When the reaction InCH3(g) → InCH3* (adsorption of a growth species) on clean (10-10)-oriented AlN surface (1.23 nm² cell) is calculated with ωB97M-V//r2SCAN+rVV10 (remark: not checked against measurements), the adsorption energy E_ads (negative if bound) is -2.08 eV.
When a freestanding MoSe2 monolayer with adsorbed AlCl3 (coverage 0.66 per nm², intact) is calculated with RPBE-D3//r2SCAN+rVV10 (remark: not checked against measurements), the adsorption energy E_ads, with ½ E(Al2Cl6) as the adsorbate reference is -0.28 eV.
We ran RPBE on rescaled rev-vdW-DF2 geometries on atomic N on the stepped Ir(211) surface (1.4 N atoms/nm², most stable site) (remark: the same calculation in rev-vdW-DF2 missed its lab check on pure metals) and found that its binding energy of N to the surface with respect to gaseous NH3 minus 3/2 H2 (negative when exothermic) is 0.48 eV.
When AlMe3 adsorbed on zinc-blende ZnS(110), with one H2S for each top Zn, a third of them split into SH and H (coverage 0.82 per nm², intact) is calculated with RPBE-D3//r2SCAN+rVV10 (remark: not checked against measurements), the Ead with ½ E(Al2Me6) as the gas-phase reference is -0.43 eV.
When one He atom on free-standing monolayer 1T-HfS2 with one S vacancy in the upper face is calculated with HSE06-D3(BJ) on r2SCAN+rVV10 geometries (remark: r2SCAN+rVV10 missed its lab check on the few such cases measured), the adsorption energy (in its physisorption well on the upper side, negative if bound) is -0.036 eV.
When one HCl molecule on free-standing monolayer h-BN with a four-atom hole (one N and its three neighbours) whose 6 rim atoms are replaced by O is calculated with rev-vdW-DF2 on r2SCAN+rVV10 geometries (remark: r2SCAN+rVV10 missed its lab check on the few such cases measured), the E_ads (physisorption, negative = bound) is -0.350 eV.
We ran rev-vdW-DF2//r2SCAN+rVV10 on AlCl3 adsorbate on the (110) face of fluorinated rutile TiO2, 5.2 terminal F/nm² and 5.2 bridging F/nm² (coverage 0.87 per nm², intact) (remark: not checked against measurements; the gap nearly closes, so it's sensitive to the cell and method; depends on the slab's thickness; the surface is metastable, as it has a lower form) and found that its adsorption energy E_ads, with ½ E(Al2Cl6) as the adsorbate reference is -0.27 eV.
We ran RPBE-D3//r2SCAN+rVV10 on BH3 adsorbed on hydroxylated m-ZrO2(-111), 4.5 bridging OH nm⁻² (coverage 0.75 per nm², intact) (remark: not checked against measurements; a bond of the surface opens) and found that its adsorption energy E_ads, with ½ E(B2H6) as the adsorbate reference is -0.85 eV.
When the reaction Sb2(g) → Sb2* (adsorption of a growth species) on clean Si(001)-(2×1) surface (2.36 nm² cell) is calculated with RPBE//r2SCAN+rVV10 (remark: not checked against measurements), the adsorption energy E_ads (negative if bound) is -3.48 eV.
We ran r2SCAN+rVV10 on AlCl3 adsorbed on graphite(0001) (coverage 0.77 per nm², intact) (remark: not checked against measurements) and found that its adsorption energy E_ads, with ½ E(Al2Cl6) as the adsorbate reference is 0.15 eV.
We ran vdW-DF2 on AlMe2Cl adsorbed on the bare Ag(111) surface (coverage 0.87 per nm², intact) (remark: the same calculation in r2SCAN+rVV10 missed its lab check) and found that its binding energy relative to ½ (Me2AlCl)2 in the gas phase (negative = more stable than the free molecule) is 0.05 eV.
We ran RPBE-D3//r2SCAN+rVV10 on AlCl3 adsorbate on hydroxylated monoclinic HfO2(-111) with surface densities of 2.3 nm⁻² terminal OH, 2.3 nm⁻² bridging OH and 2.3 nm⁻² H2O (coverage 0.76 per nm², intact) (remark: not checked against measurements; a bond of the surface opens) and found that its adsorption energy E_ads, with ½ E(Al2Cl6) as the adsorbate reference is -1.69 eV.
When AlMe2Cl adsorbed on Co(0001), with a full layer of H in fcc hollows (coverage 1.19 per nm², intact) is calculated with rev-vdW-DF2 (remark: not checked against measurements), the binding energy relative to ½ (Me2AlCl)2 in the gas phase (negative = more stable than the free molecule) is 0.15 eV.
We ran HSE06-D3//r2SCAN+rVV10 on AlCl3 on fluorinated α-Al2O3(0001) (5.1 terminal and 5.1 bridging F per nm²) (coverage 0.73 per nm², intact) (remark: not checked against measurements) and found that its adsorption energy E_ads, with ½ E(Al2Cl6) as the adsorbate reference is -0.91 eV.
When one H2 molecule on free-standing monolayer 1H-MoS2 with one S vacancy in the upper face is calculated with HSE06-D3(BJ) on r2SCAN+rVV10 geometries (remark: r2SCAN+rVV10 missed its lab check on the few such cases measured; the molecule can also react with the sheet), the adsorption energy (in its physisorption well on the upper side, negative if bound) is -0.109 eV.
We ran ωB97M-V//r2SCAN+rVV10 on Me2AlCl on bare GaAs(110) (coverage 0.74 per nm², intact) (remark: the same calculation in r2SCAN+rVV10 missed its lab check) and found that its binding energy relative to ½ (Me2AlCl)2 in the gas phase (negative = more stable than the free molecule) is -0.94 eV.
When atomic B on the Si-terminated tetragonal MoSi2(112) surface (1.2 B atoms/nm², most stable site) is calculated with RPBE on rescaled rev-vdW-DF2 geometries (remark: the same calculation in rev-vdW-DF2 missed its lab check on pure metals), the binding energy of B to the surface with respect to gaseous BH3 minus 3/2 H2 (negative when exothermic) is 0.35 eV.
We ran RPBE on rescaled rev-vdW-DF2 geometries on atomic B on the Co/Si-terminated CoSi(100) surface (1.3 B atoms/nm², most stable site) (remark: the same calculation in rev-vdW-DF2 missed its lab check on pure metals; the clean slab may be magnetic; run without spin, though it may be magnetic) and found that its binding energy of B to the surface with respect to gaseous BH3 minus 3/2 H2 (negative when exothermic) is 0.30 eV.
We ran ωB97M-V//r2SCAN+rVV10 on AlMe3 adsorbed on dried amorphous SiO2, with strained, exposed Si and 1.4 free OH per nm² (coverage 0.69 per nm², intact) (remark: the same calculation in r2SCAN+rVV10 missed its lab check; partly dissociated, with a bond stretched by over 18%; one small patch, and a learned potential made the glass; the surface is metastable, as it has a lower form; at best metastable, as a reacted form is lower in r2SCAN+rVV10) and found that its Ead with ½ E(Al2Me6) as the gas-phase reference is -1.00 eV.
We ran r2SCAN+rVV10 on rescaled rev-vdW-DF2 geometries on F(ads) on the (Al,Ni)-terminated (110) face of NiAl (1.4 F atoms/nm², most stable site) (remark: the same calculation in rev-vdW-DF2 missed its lab check on pure metals; has an imaginary mode, so a lower structure may lie near) and found that its adsorption energy (F taken from gaseous HF minus ½ H2, negative if exothermic) is -1.05 eV.
When AlMe2Cl adsorbed on Si0.5Ge0.5(100)-(2×1), with one H on each dimer atom (coverage 0.82 per nm², intact) is calculated with r2SCAN+rVV10 in VASP (remark: not checked against measurements; one random arrangement of the alloy), the binding energy relative to ½ (Me2AlCl)2 in the gas phase (negative = more stable than the free molecule) is 0.05 eV.
When atomic Si on the Al/Co-terminated CoAl(110) surface (1.5 Si atoms/nm², most stable site) is calculated with RPBE on rescaled rev-vdW-DF2 geometries (remark: the same calculation in rev-vdW-DF2 missed its lab check on pure metals; metastable, as a structure with a displaced host atom lies lower), the adsorption energy (Si taken from solid Si, negative if exothermic) is -0.42 eV.
When surface-bound atomic silicon on rhodium (111) (1.8 Si atoms/nm², most stable site) is calculated with BEEF-vdW on rescaled rev-vdW-DF2 geometries (remark: the same calculation in rev-vdW-DF2 missed its lab check on pure metals), the adsorption energy (Si taken from solid Si, negative if exothermic) is -1.09 eV.
When the reaction GaCl(g) → GaCl* (adsorption of a growth species) on clean (10-10)-oriented InN surface (1.61 nm² cell) is calculated with rev-vdW-DF2//r2SCAN+rVV10 (remark: not checked against measurements), the adsorption energy E_ads (negative if bound) is -1.99 eV.